Simulation summary

| formula | space group | system | method | remark | result |
|---|---|---|---|---|---|
| rhombohedral Pt3Ag5 | R-3m | Cd-on-Ag substitution (CdAg) (site 1 of 3), 1 out of 20 | r²SCAN+D3(BJ) | - | density of states within about 0.4 eV of the Fermi level 0.369 states/eV per atom |
| Zr5NbC6 | C2/m | - | rev-vdW-DF2 | - | density of states within about 0.4 eV of the Fermi level 0.225 states/eV per atom |
| La2Cu3Ga4Al | P-4m2 | Hf substituting for La, 1 in 8 | r²SCAN+SOC | - | density of states within about 0.4 eV of the Fermi level 0.403 states/eV per atom |
| C54-TiSi2 | - | - | optB86b-vdW | - | density of states within about 0.4 eV of the Fermi level 0.367 states/eV per atom |
| Hf2TaIr | P4/mmm | Pt substituting for Ir, 1 in 8 | MS-B86bl | - | density of states within about 0.4 eV of the Fermi level 0.839 states/eV per atom |
| rhombohedral SrZrPI | R3m | - | optB88-vdW | doubtful: the average over energy may be far from the value at the Fermi level itself, and can even change the other way | density of states within about 0.4 eV of the Fermi level 0.596 states/eV per atom |
| Pd7ZnAs2Te2 | I4/mmm | - | HSE12 | - | density of states within about 0.4 eV of the Fermi level 0.275 states/eV per atom |
| monoclinic Ti4Nb3N7 | C2/m | neutral Nb-site vacancy (VNb) (site 2 of 2), supercell size: 42 atoms | HSE12s | - | density of states within about 0.4 eV of the Fermi level 0.276 states/eV per atom |
| D03 Fe3Ga | Fm-3m | Mg-on-Fe substitution (MgFe) (next to 8 Fe), 1 out of 24 | DFT (PBEsol) | - | density of states within about 0.4 eV of the Fermi level 1.052 states/eV per atom; spin polarisation near the Fermi level -32.20 %; net spin moment of the cell 43.89 μB; largest spin moment on one atom 2.440 μB |
| monoclinic IrRhAl6 | C2/m | - | SOGGA11 | - | density of states within about 0.4 eV of the Fermi level 0.213 states/eV per atom; energy of mixing from IrAl3 and RhAl3 in the P63/mmc structure 2.361 meV/atom |
| orthorhombic Sr2Ag5Al3 | C222 | - | DFT (r2SCAN) | - | density of states within about 0.4 eV of the Fermi level 0.316 states/eV per atom |
| tetragonal CaCo2SiGe | I4mm | neutral N interstitial (N_i), supercell size: 25 atoms | rev-vdW-DF2 | - | density of states within about 0.4 eV of the Fermi level 0.538 states/eV per atom |
| tetragonal Pt3NiAl4 | P4/mmm | neutral Pt-site vacancy (VPt) (8-fold site), supercell size: 32 atoms | hybrid DFT (HSE06) | - | density of states within about 0.4 eV of the Fermi level 0.296 states/eV per atom |
| L12 VPd3 | - | Zr-on-vanadium substitution (Zr_V), 1 out of 8 | MS-B86bl | not the ground state | density of states within about 0.4 eV of the Fermi level 0.779 states/eV per atom; spin polarisation near the Fermi level 57.78 %; net spin moment of the cell 9.458 μB; largest spin moment on one atom 1.555 μB |
| cubic ordered Ta0.5Nb0.5 | Fd-3m | - | DFT (r2SCAN) | - | density of states within about 0.4 eV of the Fermi level 1.355 states/eV per atom |
| 2H-TaS2 | - | - | vdW-DF3-opt1 | - | density of states within about 0.4 eV of the Fermi level 0.649 states/eV per atom |